First-principles data

monoclinic ZrO2 in P21/c, Nb on Zr's site next to interstitial H, charge +1, spin 1/2, about C1 symmetry, nucleus: Zr with 7 O at 2.05 to 2.26 Å, 3.54 Å from the atom with the most spin by DD-PBE0 on HSE06 geometries (remark: hardly checked against measurements for such a metal; the isotropic part is numerically unsure by about 3 MHz; the isotropic part lacks core polarization) => a_iso(⁹¹Zr) -6.65 MHz